| crystal | functional | remark | log10(kf/s⁻¹) at 200 °C, per site at unit coverages | log10(kf/s⁻¹) at 300 °C, per site at unit coverages | log10(kf/s⁻¹) at 400 °C, per site at unit coverages | log10 of the reverse rate constant in s⁻¹ at 300 °C, per site at unit coverages |
|---|---|---|---|---|---|---|
| *NiCl2 + *Zn → *NiCl + *ZnCl on Ni(111) | harmonic transition-state theory on rev-vdW-DF2 | this method missed its lab check on barriers; close to its periodic image, so may depend on the cell's size | 7.2 | 8.2 | 8.9 | 10.9 |